DFT results

Compound & Case & Functional & Remark & Result \\
\hline
freestanding HfO2 membrane with (001) faces and 6 cation layers, derived from the polar oIII polymorph (Pca2_1) & polar axis c, with 1 HF taken up on each face per 26 Å² cell, faces named by its polarization as cut & r2SCAN+rVV10 & not checked against measurements; the film left that phase as it relaxed, and what it became depends on the search & interlayer separation Δz between cation planes 1 and 2 (plane 1 at the positive polar surface) 2.596 Å; interlayer separation Δz between cation planes 2 and 3 (plane 1 at the positive polar surface) 2.625 Å; interlayer separation Δz between cation planes 3 and 4 (plane 1 at the positive polar surface) 2.609 Å; interlayer separation Δz between cation planes 4 and 5 (plane 1 at the positive polar surface) 2.604 Å; interlayer separation Δz between cation planes 5 and 6 (plane 1 at the positive polar surface) 2.582 Å \\
freestanding Hf0.5Zr0.5O2 membrane with (110) faces and 8 cation layers, derived from the polar oIII polymorph (Pca2_1) & polar axis c, Hf and Zr in alternate planes, with 1 HCl taken up on each face per 37 Å² cell & r2SCAN+rVV10 & not checked against measurements & cation interlayer distance d_1,2, counted from the surface and averaged over the two sides of the slab 1.454 Å; cation interlayer distance d_2,3, counted from the surface and averaged over the two sides of the slab 2.127 Å; cation interlayer distance d_3,4, counted from the surface and averaged over the two sides of the slab 1.546 Å; cation interlayer distance d_4,5, counted from the surface and averaged over the two sides of the slab 2.081 Å \\
freestanding ZrO2 membrane with (111) faces and 5 cation layers, derived from the polar oIII polymorph (Pca2_1) & polar axis c, with 2 × (F⁻ added on the positive face and O replaced by F on the negative face) per 46 Å² cell & r2SCAN+rVV10 & not checked against measurements & interlayer separation Δz between cation planes 1 and 2 (plane 1 at the positive polar surface) 2.943 Å; interlayer separation Δz between cation planes 2 and 3 (plane 1 at the positive polar surface) 2.891 Å; interlayer separation Δz between cation planes 3 and 4 (plane 1 at the positive polar surface) 2.892 Å; interlayer separation Δz between cation planes 4 and 5 (plane 1 at the positive polar surface) 2.944 Å \\
substrate-free brookite-type TiO2 film ((010) orientation, 5 cation layers) & indexed on a 9.2 × 5.4 × 5.1 Å cell, bare & r2SCAN+rVV10 & not checked against measurements & cation interlayer distance d_1,2, counted from the surface and averaged over the two sides of the slab 2.693 Å; cation interlayer distance d_2,3, counted from the surface and averaged over the two sides of the slab 2.722 Å \\